Relaxed structures from a DFT study of the reaction N-H* + Sn(tBu)(NMe2)3 → N-Sn(tBu)(NMe2)2* + HNMe2 (first ligand exchange) on β-Si3N4(0001) with 6.0 NH2 and 6.0 NH per nm²

They can include metastable forms, forms that only their symmetry keeps from distorting, and reference structures, such as a clean host or a free molecule. Many lattices were held, and may come from another functional. Learned potentials proposed many of the starting structures, and made any amorphous part.

A slab (8 C, 65 H, 71 N, 45 Si and 1 Sn atoms), relaxed in r2SCAN+rVV10 with the first 60 atoms held:
190
Lattice="13.1581 0 0 -6.5791 11.3953 0 0 0 30" pbc="T T F"
H 10.907 0.976 6
H 6.859 1.361 6
H 1.971 1.461 6
H 4.328 4.775 6
H 0.28 5.159 6
H 8.55 5.26 6
H -2.251 8.573 6
H 6.859 8.958 6
H 1.971 9.058 6
H 4.546 1.866 6.36
H -0.657 2.727 6.36
H 9.268 3.005 6.359
H -2.033 5.664 6.36
H 5.922 6.525 6.36
H 2.69 6.803 6.359
H 4.546 9.463 6.36
H -0.657 10.323 6.36
H -3.89 10.602 6.359
N 8.772 0 7.197
Si 10.487 0.212 7.197
Si 7.731 1.378 7.197
Si 1.52 2.207 7.197
N -0.203 2.392 7.197
N 4.609 2.426 7.197
N 8.752 2.779 7.197
N 2.193 3.798 7.197
Si 3.908 4.011 7.197
Si 1.152 5.177 7.197
Si 8.099 6.006 7.197
N -1.97 6.225 7.197
N 6.376 6.19 7.197
N 2.173 6.577 7.197
N -4.386 7.597 7.197
Si -2.672 7.809 7.197
Si 7.731 8.975 7.197
Si 1.52 9.804 7.197
N -0.203 9.989 7.197
N 4.609 10.023 7.197
N -4.406 10.375 7.197
N 4.386 0 8.649
N 10.985 1.02 8.649
N 1.97 1.372 8.649
N 6.782 1.406 8.649
Si 5.059 1.591 8.649
Si -1.152 2.42 8.649
Si 9.251 3.586 8.649
N -2.193 3.798 8.649
N 4.406 4.818 8.649
N 0.203 5.205 8.649
N 8.549 5.171 8.649
Si -1.52 5.39 8.649
Si 5.427 6.218 8.649
Si 2.672 7.384 8.649
N 4.386 7.597 8.649
N -2.173 8.617 8.649
N 1.97 8.969 8.649
N 6.782 9.003 8.649
Si 5.059 9.188 8.649
Si -1.152 10.017 8.649
Si -3.908 11.183 8.649
N 8.776 0.002 10.133
Si 10.496 0.202 10.113
Si 7.739 1.388 10.104
Si 1.503 2.207 10.101
N -0.223 2.387 10.1
N 4.621 2.413 10.096
N 8.762 2.791 10.095
N 2.193 3.796 10.131
Si 3.915 3.997 10.102
Si 1.161 5.187 10.1
Si 8.085 6.006 10.098
N -1.962 6.21 10.096
N 6.361 6.191 10.092
N 2.18 6.588 10.091
N -4.386 7.597 10.13
Si -2.664 7.797 10.101
Si 7.739 8.989 10.098
Si 1.506 9.807 10.1
N -0.218 9.995 10.091
N 4.62 10.012 10.095
N -4.397 10.389 10.094
Si 5.412 6.209 11.55
Si 2.663 7.404 11.55
N 1.944 8.972 11.546
N 4.389 0.004 11.645
N 11 0.988 11.586
N 1.947 1.373 11.555
N 6.802 1.417 11.563
Si 5.083 1.59 11.559
Si -1.162 2.4 11.568
Si 9.248 3.598 11.556
N 4.414 4.801 11.554
N 0.216 5.21 11.554
N 8.533 5.173 11.55
Si -1.503 5.382 11.555
N 4.383 7.597 11.638
N -2.163 8.602 11.551
N 6.795 9.024 11.552
Si 5.074 9.182 11.553
Si -1.159 10.01 11.553
Si -3.906 11.201 11.552
N -2.191 3.794 11.655
N 4.572 2.456 12.939
N 8.766 2.71 12.935
N -2.013 6.249 12.937
N 6.422 6.237 12.926
N 2.181 6.511 12.921
N -0.16 10.014 12.935
N 4.556 10.023 12.946
N -4.39 10.323 12.936
Si 7.728 1.348 13.032
Si 1.549 2.209 13.019
N -0.154 2.426 12.959
Si 3.904 4.027 13.018
Si 1.151 5.159 13.011
Si 8.116 6.025 12.998
Si -2.671 7.825 13.013
Si 7.734 8.964 13.004
Si 1.531 9.788 13.025
Si 10.475 0.202 13.058
N 2.198 3.797 13.183
N -4.376 7.605 13.166
N 2.195 11.378 13.19
H 4.152 1.824 13.623
H 9.523 2.678 13.616
H -0.459 3.163 13.601
H -2.442 5.619 13.617
H 2.93 6.485 13.613
H 6.087 6.917 13.61
H 4.102 9.37 13.59
H -3.613 10.243 13.596
H -0.494 10.683 13.631
N 6.744 1.298 14.448
N 2.143 1.369 14.402
H 11.923 1.379 14.391
N 4.35 4.934 14.421
N 0.148 5.091 14.422
N 8.661 5.181 14.397
N -2.244 8.728 14.423
N 2.078 8.936 14.391
N 6.729 8.903 14.411
H 1.896 0.394 14.496
N 10.97 1.025 14.503
H 8.301 4.241 14.489
H 5.333 5.147 14.532
H -0.522 5.841 14.539
H 6.043 9.648 14.469
H 6.073 2.045 14.566
H 1.796 7.985 14.558
H -1.267 8.94 14.572
H 2.402 9.449 15.21
H 7.272 1.138 15.302
H 2.08 1.864 15.281
H 3.947 4.593 15.285
H 0.656 4.914 15.279
H 8.556 5.695 15.264
H -2.693 8.413 15.273
H 7.248 8.807 15.275
H 9.512 3.163 15.672
H -0.031 2.455 16.095
H -6.005 11.274 16.087
H 5.061 9.072 16.372
Sn 10.636 0.56 16.464
H 8.003 3.434 16.565
C 9.049 3.096 16.656
H 3.674 8.033 16.661
N 3.267 10.089 16.809
C 4.164 8.964 16.987
N 9.114 1.743 17.158
C -0.219 2.355 17.169
H 1.535 8.983 17.212
C -6.156 11.324 17.169
H 9.567 3.821 17.312
H -0.971 3.101 17.446
H 1.343 10.737 17.352
C 2.03 9.909 17.544
H 6.752 10.319 17.524
H 1.386 0.207 17.625
C 12.509 0.941 17.554
H 0.713 2.616 17.695
H 4.477 8.819 18.036
C 8.731 1.683 18.554
H 2.18 9.821 18.634
H 7.659 1.911 18.672
H 8.904 0.692 18.978
C 12.227 0.862 19.05
H 9.281 2.414 19.173
H 5.288 11.267 19.348
H 11.488 1.602 19.369
H -0.006 1.058 19.612
